Computed values

Calculations on SmNiGe3 (Cmmm) with r²SCAN yield a reflectance (450 nm) of 49 %, a reflectance (550 nm) of 53 %, a reflectance (633 nm) of 56 % and a reflectance (650 nm) of 56 %.
Calculations on monoclinic Li₃Cr₂NpS₆ (No. 12) with r²SCAN yield a band centre from the valence band top (filled shells, S 3p) of -3.61 eV.
With r²SCAN+rVV10, we obtain for monoclinic Sn₃Se₃S (No. 11) an elastic constant (C11) of 40.8 GPa, an elastic constant (C12) of 28.7 GPa, an elastic constant (C13) of 16.3 GPa, an elastic constant (C22) of 92.1 GPa, an elastic constant (C23) of 30.8 GPa and an elastic constant (C33) of 54.6 GPa.
With r²SCAN, we obtain for K5LaO4 (Immm) an electron mass (along c) of 0.51 m_e, an electron mass (along b) of 0.55 m_e and an electron mass (along a) of 0.56 m_e.
With r²SCAN, we obtain for monoclinic Ba₂Au₂Zn₃ (No. 12) a unscreened plasma energy of free electrons of 3.76 eV, a least unscreened plasma energy over polarisations of 3.00 eV, a lowest plasmon of 8.36 eV, a plasmonic quality −ε1/ε2 at 633 nm of 0.45, a sunlight absorbed by an opaque piece of 38 % and a daylight through a 10 nm film of 29 %.
With r²SCAN, we obtain for tetragonal Rb₂AsOF₅ (No. 107) a volume of 17 Å³/atom.
With r²SCAN+rVV10, we obtain for monoclinic ordered VSe₀.₅S₁.₅ (No. 12) a net magnetic moment of 0.3 μB/atom.
With r²SCAN, we obtain for tetragonal ordered Zr₀.₂₅Ti₀.₇₅Fe (No. 123) a field gradient Vzz (Zr) of 0.14 ×10²¹ V/m², a field gradient's asymmetry (Zr) of 0.00, a quadrupole coupling size (Zr) of 0.604 MHz, a highest NQR line (Zr) of 0.181 MHz, a field gradient Vzz (Fe) of -0.41 ×10²¹ V/m² and a field gradient's asymmetry (Fe) of 0.51.
Calculations on La2Ga2Al (P4/mbm) with r²SCAN yield a colour CIELAB (L*) of 81, a colour CIELAB (a*) of 0.00, a colour CIELAB (b*) of 3 and a colour CIELAB (C*) of 3.
Calculations on tetragonal Y₄NiIn₃ (No. 123) with r²SCAN yield a field gradient Vzz (Ni) of 0.32 ×10²¹ V/m², a field gradient's asymmetry (Ni) of 0.00, a quadrupole coupling size (Ni) of 1.27 MHz and a highest NQR line (Ni) of 0.635 MHz.
With r²SCAN+rVV10, we obtain for triclinic AgNb₂F₁₂ (No. 2) a hole mass (at 3° from a) of 12 m_e.
With r²SCAN, we obtain for Hf3FeIr2 (Cmmm) a mean Bader charge (Hf) of 1.60 e, a mean Bader charge (Fe) of -0.96 e and a mean Bader charge (Ir) of -1.92 e.